Computed values

Substitutional boron on the nitrogen site (next to 3 Mo and 3 W) in WMo3N4 (P-6m2) (1 in 16) was studied in DFT-PBEsol, where its cell parameter a equals 2.846 Å, its unit-cell edge length c equals 11.35 Å, its average distance from the dopant site to its 6 nearest neighbors equals 2.181 Å and its volume change per atom equals 0.621 %.
Within PBE+D3(BJ), a sheet of Sr2CuO2I2 (I4/mmm) (1 layer) (remark: doubtful) is found to have an average DOS within approximately ±0.2 eV of the Fermi level of 0.141 states/eV per atom.